Computed values

| crystal | symmetry | experiment | theory | result |
|---|---|---|---|---|
| ScCuBa2O4 | P4/mmm | - | r2SCAN+U | density 5.46 g/cm³; energy above competing phases -38 meV/atom |
| AuS | C2/m | - | optB86b-vdW | density 8.94 g/cm³; energy above competing phases -61 meV/atom; states at Fermi level 0.04 per eV per atom |
| W3Se5S | C2/m | - | r2SCAN+rVV10 | density 8.91 g/cm³; energy above competing phases 1 meV/atom; cohesive energy 5.30 eV/atom |
| Mn3LaBa2O7 | Pmmm | - | DFT-r2SCAN | density 6.19 g/cm³; energy above competing phases 15 meV/atom; cohesive energy 5.56 eV/atom; states at Fermi level 0.11 per eV per atom |
| SnZnCu2Te3Se | Cm | - | DFT-r2SCAN | density 5.90 g/cm³; energy above competing phases 39 meV/atom; cohesive energy 3.05 eV/atom |
| Bi8Pd3Rh | P2/m | - | r2SCAN+rVV10 | density 11.20 g/cm³; energy above competing phases 18 meV/atom; cohesive energy 3.50 eV/atom; states at Fermi level 0.42 per eV per atom |
| Zn2SrSb2 | P-3m1 | - | DFT-r2SCAN | density 5.64 g/cm³; energy above competing phases -41 meV/atom; cohesive energy 2.57 eV/atom; states at Fermi level 0.01 per eV per atom |
| RaMnS2 | Cmcm | - | r2SCAN+rVV10 | density 5.46 g/cm³; energy above competing phases -27 meV/atom; cohesive energy 4.57 eV/atom |
| cubic BaF2 | Fm-3m | density 4.89 g/cm³ (fluorite, single crystal), cohesive energy 5.29 eV per atom (fluorite) | DFT-r2SCAN | density 4.90 g/cm³; energy above competing phases -848 meV/atom; cohesive energy 5.45 eV/atom |
| TaMgB4 | P6/mmm | - | DFT-r2SCAN | density 7.35 g/cm³; energy above competing phases 36 meV/atom; cohesive energy 6.25 eV/atom; states at Fermi level 0.28 per eV per atom |
| Ba3MoO6 | Fm-3m | - | DFT-r2SCAN | density 5.81 g/cm³; energy above competing phases 103 meV/atom; cohesive energy 5.59 eV/atom |
| VIrBe4 | F-43m | - | DFT-PBEsol | density 8.32 g/cm³; energy above competing phases -32 meV/atom; states at Fermi level 0.53 per eV per atom |